Calculated properties

1. K₂Ag₈Te₃Se₃ (Pmm2, orthorhombic), Ba dopant on a K site (19-fold site), sublattice concentration 1/4: PET-OMAD-S (machine-learned potential) substitution energy -2.11 eV
2. tiemannite (mercuric selenide), Bi dopant on a Se site, sublattice concentration 1/16: LDA (remark: doubtful: it includes the strain energy of another functional's geometry) substitution energy 1.39 eV